DFT results

We ran r2SCAN on Cr₃Rh₄Ir (I4/mmm, no. 139) (remark: metallic, and in good metals electrons carry most of the heat) and found that its bulk over shear modulus is 1.52, its longitudinal sound speed is 5.91 km/s, its transverse sound speed is 3.50 km/s, its mean sound speed is 3.88 km/s, its Debye temperature is 483 K and its minimum lattice thermal conductivity is 1.3 W/(m K).
When Ti5VCo4 (P4/mmm) is calculated with r2SCAN (remark: metallic, and in good metals electrons carry most of the heat), the bulk over shear modulus is 2.00, the longitudinal sound speed is 6.19 km/s, the transverse sound speed is 3.39 km/s, the mean sound speed is 3.78 km/s, the Debye temperature is 470 K and the minimum lattice thermal conductivity is 1.3 W/(m K).
We ran r2SCAN on Ho7Au2Te2 (C2/m) (remark: metallic, and in good metals electrons carry most of the heat) and found that its bulk over shear modulus is 1.81, its longitudinal sound speed is 3.37 km/s, its transverse sound speed is 1.90 km/s, its mean sound speed is 2.12 km/s, its Debye temperature is 209 K and its minimum lattice thermal conductivity is 0.44 W/(m K).
When CaTiV(PO4)3 (Cc) is calculated with r2SCAN+U, the bulk over shear modulus is 2.29, the longitudinal sound speed is 8.41 km/s, the transverse sound speed is 4.42 km/s, the mean sound speed is 4.94 km/s, the Debye temperature is 629 K and the minimum lattice thermal conductivity is 1.8 W/(m K).
We ran r2SCAN+rVV10 on BaAl₄Te₇ (Pc, no. 7) and found that its bulk over shear modulus is 2.12, its longitudinal sound speed is 3.09 km/s, its transverse sound speed is 1.66 km/s, its mean sound speed is 1.86 km/s, its Debye temperature is 171 K and its minimum lattice thermal conductivity is 0.34 W/(m K).
We ran r2SCAN on TaNb₂Au (Cmmm, no. 65) (remark: metallic, and in good metals electrons carry most of the heat) and found that its bulk over shear modulus is 3.21, its longitudinal sound speed is 4.47 km/s, its transverse sound speed is 2.10 km/s, its mean sound speed is 2.36 km/s, its Debye temperature is 270 K and its minimum lattice thermal conductivity is 0.71 W/(m K).
When Ba₂FeV₂O₉ (P2₁/m, no. 11) is calculated with r2SCAN+U, the bulk over shear modulus is 2.16, the longitudinal sound speed is 4.44 km/s, the transverse sound speed is 2.37 km/s, the mean sound speed is 2.65 km/s, the Debye temperature is 321 K and the minimum lattice thermal conductivity is 0.84 W/(m K).
We ran r2SCAN on Nb2NiGa3 (P63/mmc) (remark: metallic, and in good metals electrons carry most of the heat) and found that its bulk over shear modulus is 1.64, its longitudinal sound speed is 6.11 km/s, its transverse sound speed is 3.55 km/s, its mean sound speed is 3.94 km/s, its Debye temperature is 480 K and its minimum lattice thermal conductivity is 1.2 W/(m K).
When Hf₂NbRu₅B₂ (P4/mbm, no. 127) is calculated with r2SCAN (remark: metallic, and in good metals electrons carry most of the heat), the bulk over shear modulus is 1.91, the longitudinal sound speed is 6.17 km/s, the transverse sound speed is 3.43 km/s, the mean sound speed is 3.82 km/s, the Debye temperature is 476 K and the minimum lattice thermal conductivity is 1.3 W/(m K).
When C₈H₁₀MnN₁₂ (P1̄, no. 2) is calculated with r2SCAN+rVV10, the bulk over shear modulus is 2.11, the longitudinal sound speed is 3.93 km/s, the transverse sound speed is 2.12 km/s, the mean sound speed is 2.37 km/s, the Debye temperature is 327 K and the minimum lattice thermal conductivity is 0.98 W/(m K).
When ScRh₄ZnIn₂ (P4/mmm, no. 123) is calculated with r2SCAN (remark: metallic, and in good metals electrons carry most of the heat), the bulk over shear modulus is 2.21, the longitudinal sound speed is 5.26 km/s, the transverse sound speed is 2.80 km/s, the mean sound speed is 3.13 km/s, the Debye temperature is 372 K and the minimum lattice thermal conductivity is 0.97 W/(m K).
When stannite Cu₂MnSnSe₄ (I4̄2m, no. 121) is calculated with r2SCAN, the bulk over shear modulus is 2.80, the longitudinal sound speed is 4.07 km/s, the transverse sound speed is 2.00 km/s, the mean sound speed is 2.25 km/s, the Debye temperature is 233 K and the minimum lattice thermal conductivity is 0.54 W/(m K).
We ran r2SCAN+rVV10 on NaYSe₂ (R3̄m, no. 166) and found that its bulk over shear modulus is 1.48, its longitudinal sound speed is 4.34 km/s, its transverse sound speed is 2.58 km/s, its mean sound speed is 2.86 km/s, its Debye temperature is 291 K and its minimum lattice thermal conductivity is 0.62 W/(m K).
When Sr₄OI₆ (P6₃mc, no. 186) is calculated with r2SCAN+rVV10, the bulk over shear modulus is 2.19, the longitudinal sound speed is 3.09 km/s, the transverse sound speed is 1.65 km/s, the mean sound speed is 1.84 km/s, the Debye temperature is 168 K and the minimum lattice thermal conductivity is 0.33 W/(m K).
When Mg6Rh5Pt (Immm) is calculated with r2SCAN (remark: metallic, and in good metals electrons carry most of the heat), the bulk over shear modulus is 1.93, the longitudinal sound speed is 5.25 km/s, the transverse sound speed is 2.91 km/s, the mean sound speed is 3.24 km/s, the Debye temperature is 392 K and the minimum lattice thermal conductivity is 1.0 W/(m K).
We ran r2SCAN on Pd7CuP2 (I4/mmm) (remark: metallic, and in good metals electrons carry most of the heat) and found that its bulk over shear modulus is 3.38, its longitudinal sound speed is 4.96 km/s, its transverse sound speed is 2.29 km/s, its mean sound speed is 2.58 km/s, its Debye temperature is 312 K and its minimum lattice thermal conductivity is 0.88 W/(m K).
When BaCu₂Ga (P6₃/mmc, no. 194) is calculated with r2SCAN (remark: metallic, and in good metals electrons carry most of the heat), the bulk over shear modulus is 2.55, the longitudinal sound speed is 3.71 km/s, the transverse sound speed is 1.88 km/s, the mean sound speed is 2.11 km/s, the Debye temperature is 223 K and the minimum lattice thermal conductivity is 0.52 W/(m K).
When Y₃Ga₂ (P4/mbm, no. 127) is calculated with r2SCAN (remark: metallic, and in good metals electrons carry most of the heat), the bulk over shear modulus is 1.62, the longitudinal sound speed is 4.73 km/s, the transverse sound speed is 2.75 km/s, the mean sound speed is 3.05 km/s, the Debye temperature is 309 K and the minimum lattice thermal conductivity is 0.66 W/(m K).
When C16H16CoN2O4 (P-1) is calculated with r2SCAN+rVV10, the bulk over shear modulus is 2.25, the longitudinal sound speed is 4.56 km/s, the transverse sound speed is 2.41 km/s, the mean sound speed is 2.69 km/s, the Debye temperature is 386 K and the minimum lattice thermal conductivity is 1.2 W/(m K).
We ran r2SCAN on Y₃In₅O₁₂ (Ia3̄d, no. 230) and found that its bulk over shear modulus is 2.46, its longitudinal sound speed is 5.91 km/s, its transverse sound speed is 3.03 km/s, its mean sound speed is 3.40 km/s, its Debye temperature is 422 K and its minimum lattice thermal conductivity is 1.2 W/(m K).
When AgScF₄ (P2₁/c, no. 14) is calculated with r2SCAN, the bulk over shear modulus is 2.21, the longitudinal sound speed is 4.03 km/s, the transverse sound speed is 2.14 km/s, the mean sound speed is 2.39 km/s, the Debye temperature is 293 K and the minimum lattice thermal conductivity is 0.79 W/(m K).
When (O₂)SnF₅ (C2, no. 5) is calculated with r2SCAN+rVV10, the bulk over shear modulus is 1.86, the longitudinal sound speed is 3.59 km/s, the transverse sound speed is 2.01 km/s, the mean sound speed is 2.24 km/s, the Debye temperature is 280 K and the minimum lattice thermal conductivity is 0.75 W/(m K).
We ran r2SCAN on CuCrTiS4 (Ima2) and found that its bulk over shear modulus is 2.27, its longitudinal sound speed is 6.23 km/s, its transverse sound speed is 3.28 km/s, its mean sound speed is 3.67 km/s, its Debye temperature is 421 K and its minimum lattice thermal conductivity is 1.1 W/(m K).
We ran r2SCAN on Mg16AuAl12 (Cm) (remark: metallic, and in good metals electrons carry most of the heat) and found that its bulk over shear modulus is 2.07, its longitudinal sound speed is 5.86 km/s, its transverse sound speed is 3.17 km/s, its mean sound speed is 3.54 km/s, its Debye temperature is 392 K and its minimum lattice thermal conductivity is 0.94 W/(m K).
When TlYTe₂ (R3̄m, no. 166) is calculated with r2SCAN+rVV10, the bulk over shear modulus is 1.65, the longitudinal sound speed is 3.13 km/s, the transverse sound speed is 1.81 km/s, the mean sound speed is 2.01 km/s, the Debye temperature is 184 K and the minimum lattice thermal conductivity is 0.36 W/(m K).
We ran r2SCAN+rVV10 on K₂SnSe₃ (P1̄, no. 2) and found that its bulk over shear modulus is 2.11, its longitudinal sound speed is 2.75 km/s, its transverse sound speed is 1.48 km/s, its mean sound speed is 1.65 km/s, its Debye temperature is 154 K and its minimum lattice thermal conductivity is 0.31 W/(m K).
When V2Fe2Co2GaAl (P-4m2) is calculated with r2SCAN (remark: metallic, and in good metals electrons carry most of the heat), the bulk over shear modulus is 1.55, the longitudinal sound speed is 6.71 km/s, the transverse sound speed is 3.95 km/s, the mean sound speed is 4.38 km/s, the Debye temperature is 572 K and the minimum lattice thermal conductivity is 1.6 W/(m K).
When Ca2FeRhSn4 (Amm2) is calculated with r2SCAN (remark: metallic, and in good metals electrons carry most of the heat), the bulk over shear modulus is 1.97, the longitudinal sound speed is 4.07 km/s, the transverse sound speed is 2.24 km/s, the mean sound speed is 2.50 km/s, the Debye temperature is 264 K and the minimum lattice thermal conductivity is 0.60 W/(m K).
When Ta₂PtC (R3̄m, no. 166) is calculated with r2SCAN (remark: metallic, and in good metals electrons carry most of the heat), the bulk over shear modulus is 3.24, the longitudinal sound speed is 4.77 km/s, the transverse sound speed is 2.23 km/s, the mean sound speed is 2.51 km/s, the Debye temperature is 309 K and the minimum lattice thermal conductivity is 0.88 W/(m K).
We ran r2SCAN on PbS3O10 (Pbcn) and found that its bulk over shear modulus is 1.96, its longitudinal sound speed is 3.45 km/s, its transverse sound speed is 1.90 km/s, its mean sound speed is 2.12 km/s, its Debye temperature is 263 K and its minimum lattice thermal conductivity is 0.70 W/(m K).
We ran r2SCAN on BaTiNb2O8 (C2/m) and found that its bulk over shear modulus is 1.63, its longitudinal sound speed is 4.40 km/s, its transverse sound speed is 2.56 km/s, its mean sound speed is 2.84 km/s, its Debye temperature is 331 K and its minimum lattice thermal conductivity is 0.81 W/(m K).
We ran r2SCAN on Pd₆Ag₅Bi (Immm, no. 71) (remark: metallic, and in good metals electrons carry most of the heat) and found that its bulk over shear modulus is 3.52, its longitudinal sound speed is 3.96 km/s, its transverse sound speed is 1.80 km/s, its mean sound speed is 2.03 km/s, its Debye temperature is 236 K and its minimum lattice thermal conductivity is 0.64 W/(m K).